Calculated properties

A Ni atom (in C3NiO3; bonded to 3 C, and to 3 Ir of the surface) of the adsorbed product of the step Ni(CO)4 → Ni(CO)3* + CO* on clean Ir(111) surface (coverage 0.98 per nm²) was studied in PBEsol ΔSCF on r²SCAN+rVV10 geometries (remark: not checked against measurements; the product may have lower forms; less sure for a transition metal in a compound), where its shift in Ni 2p3/2 core ionisation energy (binding energy plus adsorbate-free surface work function) relative to nickel attached to 4 C in Ni(CO)4 gas equals -3.15 eV.